HSE06 with spin-orbit coupling where it matters, averaged at 300 K, over all directions run on ZnAg₂GeTe₃Se (space group Cm, no. 8) finished: avg. mh* at the HSE06 level = 0.32 mₑ
r²SCAN+rVV10 run on fcc indium finished: formation energy from the elements = 0.00 eV/atom